First-principles data

According to HSE06, a (110)-oriented surface of orthorhombic Y<sub>3</sub>Cu<sub>2</sub> in Cmmm (4.2 Å thick film) has a density of states within about 0.2 eV of the Fermi level of 0.555 states/eV per atom. According to HSE06, a (101)-oriented surface of tetragonal Ta<sub>3</sub>IrRh<sub>2</sub> in P4/mmm (5.5 Å thick film) has a density of states within about 0.2 eV of the Fermi level of 0.655 states/eV per atom. According to r2SCAN+SOC, a (100)-oriented surface of orthorhombic Ba<sub>6</sub>Au<sub>2</sub>Al in Fmmm (11.4 Å thick film) has a density of states within about 0.2 eV of the Fermi level of 0.927 states/eV per atom. At the TM level, the (001) surface of Sc2GaSn3 in I41/amd (15.1 Å film) shows a density of states within about 0.2 eV of the Fermi level of 0.524 states/eV per atom. According to PBEsol, monoclinic Sc<sub>2</sub>Te<sub>3</sub> in C2/m has a density of states within about 0.2 eV of the Fermi level of 0.097 states/eV per atom, a shear modulus (Hill average) of 26.29 GPa, a Young's modulus (Hill average) of 64.71 GPa, a Poisson's ratio (Hill average) of 0.231, a longitudinal speed of sound in a polycrystal of 3.694 km/s and a transverse speed of sound in a polycrystal of 2.185 km/s. According to HSE06, a (10-10)-oriented surface of trigonal Sc<sub>3</sub>Ir<sub>2</sub>Co in P-3m1 (11.6 Å thick film) has a density of states within about 0.2 eV of the Fermi level of 0.321 states/eV per atom, a spin polarisation near the Fermi level of -7.52 % and a largest spin moment on one atom of 1.686 μB. According to PBEsol, a (001)-oriented surface of orthorhombic EuCoO<sub>3</sub> (10.5 Å thick film) has a density of states within about 0.2 eV of the Fermi level of 1.529 states/eV per atom, a spin polarisation near the Fermi level of 48.71 % and a largest spin moment on one atom of 6.183 μB. According to HSE06, a (100)-oriented surface of tetragonal CaPd<sub>4</sub>In<sub>2</sub> in P4<sub>2</sub>/mnm (7.8 Å thick film) (remark: doubtful) has a density of states within about 0.2 eV of the Fermi level of 0.398 states/eV per atom.